{"formula": "Ra2ScAsO6", "sg": "Fm-3m", "xc": "DFT-r2SCAN", "remark": "without LO-TO splitting", "highest-frequency Γ mode without LO–TO splitting [cm^-1]": 659}
{"formula": "Na5PS4Br2", "sg": "Amm2", "xc": "DFT-r2SCAN", "electronic part of the relative permittivity at the r²SCAN level": 3.17}
{"formula": "TlSnF3", "sg": "R3m", "xc": "r2SCAN+rVV10", "average volume per atom [Å3/atom]": 19.8}
{"formula": "hexagonal Laves phase zirconium dialuminide", "expt.": "density 4.56 g/cm³ (C14, MgZn2 type Laves phase, calculated from X-ray cell)", "xc": "DFT-r2SCAN", "density [g cm⁻³]": 4.57, "signed distance to the hull of all other phases (positive above) [meV/atom]": -55, "cohesive energy per atom [eV/atom]": 4.90, "electronic DOS g(E_F) [per eV per atom]": 0.30}